Calculations on Hf2NiAl3(02-21) [#166] with r²SCAN (remark: on (02−21), C next to Al, Hf and Ni, O to Al and Hf) yield a r2SCAN final-state (FS) energy of CO split into neighbouring adsorbates of -4.36 eV.